According to r²SCAN, rhombohedral bismuth chromium oxide Bi6CrO12 (R-3, rhombohedral) has an effective mass of electrons of 1.50 m₀. At the r2SCAN shifted to the HSE06 gap level, monoclinic Zn2AsPO7 (Cm, monoclinic) shows a direct absorption onset at α = 1 μm⁻¹ of 5.58 eV, a calculated energy difference ΔE (absorption onset minus band gap) of 0.84 eV, a direct absorption onset at α = 10 μm⁻¹ of 6.47 eV, an absorption coefficient at 589 nm from direct transitions of 0.00 per μm and a photovoltaic efficiency limit of a 0.5 μm film from direct optical transitions of 0.0 %.